First-principles data

NiMnSi [Cm, monoclinic] was studied in PBEsol, where its ρ_calc equals 7.224 g/cm3, its average distance from each atom to its closest neighbor equals 2.328 Å, its lattice parameter along the a axis equals 7.326 Å, its lattice constant b equals 3.681 Å, its lattice parameter c equals 4.931 Å and its conventional unit cell angle β equals 101.5 °. Al4Nb3 [Immm, orthorhombic] was studied in r2SCAN, where its ρ_calc equals 5.564 g/cm3, its average distance from each atom to its closest neighbor equals 2.646 Å, its lattice parameter along the a axis equals 2.888 Å, its lattice constant b equals 4.415 Å, its lattice parameter c equals 18.10 Å and its average Al-site bond length (first coordination sphere) equals 2.570 Å. Within PBEsol, Co3Pt2 [P-3m1, trigonal] is found to have a ρ_calc of 13.14 g/cm3, an average distance from each atom to its closest neighbor of 2.428 Å, a lattice parameter along the a axis of 4.059 Å, a lattice parameter c of 5.021 Å and an average Co-site bond length (first coordination sphere) of 2.656 Å. Within r2SCAN, Sn4Au3Ni5Zr4 [P-43m, cubic] is found to have a ρ_calc of 10.46 g/cm3, an average distance from each atom to its closest neighbor of 2.766 Å, a lattice parameter along the a axis of 6.492 Å and an average nearest-neighbor distance at the 8-coordinate Au site of 2.842 Å. CdZnCaSeO6 [R3, rhombohedral] was studied in HSE06, where its ρ_calc equals 5.641 g/cm3, its average distance from each atom to its closest neighbor equals 1.908 Å, its lattice parameter along the a axis equals 5.459 Å, its lattice parameter c equals 13.44 Å and its average nearest-neighbor distance at the 6-coordinate Se site equals 1.798 Å. Within r²SCAN+D3(BJ), As [R-3m] is found to have a ρ_calc of 4.287 g/cm3, an average distance from each atom to its closest neighbor of 2.438 Å, a lattice parameter along the a axis of 8.466 Å, a lattice parameter c of 11.22 Å and an average nearest-neighbor distance at the 3-coordinate As site of 2.438 Å. When As (gray, R-3m) is measured, the density is 5.78 g/cm³ (298 K). ZnMg3Se3Te [Pmm2, orthorhombic] was studied in PBEsol, where its ρ_calc equals 3.905 g/cm3, its average distance from each atom to its closest neighbor equals 2.559 Å, its lattice parameter along the a axis equals 4.210 Å, its lattice constant b equals 4.249 Å, its lattice parameter c equals 11.95 Å and its average nearest-neighbor distance at the 4-coordinate Mg site equals 2.604 Å. Y2W [I4/mmm] was studied in r2SCAN, where its ρ_calc equals 7.535 g/cm3, its average distance from each atom to its closest neighbor equals 3.009 Å, its lattice parameter along the a axis equals 3.401 Å, its lattice parameter c equals 13.78 Å and its average nearest-neighbor distance at the 14-coordinate Y site equals 3.594 Å.